Crystal & Space group & Functional & Result \\
\hline
BaSrTaN$_{3}$ & C2/c, #15 & r²SCAN & density of states effective mass for electrons 0.65 m_e; 300 K effective density of conduction-band states N$_{C}$ 1.3e+19 cm^-3; energy difference between the first and second conduction bands 0.50 eV; effective mass of holes 0.66 m_e; effective hole mass for density of states calculations 1.3 m_e; effective DOS N$_{v}$ (T = 300 K) 3.5e+19 cm^-3 \\
V12CrAl3 & Pmmm & r²SCAN & average V Bader charge 0.18 e; average Cr Bader charge -0.80 e; average Al Bader charge -0.44 e \\
Sr2Au9Bi & R-3m & r²SCAN & principal EFG component V$_{zz}$ at the Sr site -0.50 ×10²¹ V/m²; η$_{Q}$(Sr) 0.00; modulus of the strontium nuclear quadrupole coupling e²Qq/h 3.66 MHz; highest zero-field quadrupole resonance frequency of the Sr nuclei 0.610 MHz; principal EFG component V$_{zz}$ at the Bi site -65.0 ×10²¹ V/m²; η$_{Q}$(Bi) 0.00 \\
La2Pt4GaAl & P-3m1 & r²SCAN & unscreened free-carrier plasma energy ħω_p 4.82 eV; minimum unscreened ħω_p over polarizations 4.21 eV; lowest plasmon energy 12.48 eV; plasmonic quality factor −ε$_{1}$/ε$_{2}$ at 633 nm 0.32; solar energy absorption of an opaque layer 41 %; daylight transmittance of a 10 nm film 40 % \\